| Formula | Space group | Case | Method | Result |
|---|---|---|---|---|
| wurtzite GaN | P63mc | P on N's site next to interstitial Be, charge +2, Cs symmetry | PBEsol at r²SCAN's lattice | interatomic distance d_Be–N from the defect Be, averaged over 3 adjacent N atoms 1.716 Å |
| wurtzite AlN | P63mc | Be on Al's site next to a vacancy of N, charge -1, Cs symmetry | r²SCAN | interatomic distance d_Be–N from the defect Be, averaged over 3 adjacent N atoms 1.722 Å; net μ_spin 1 μB |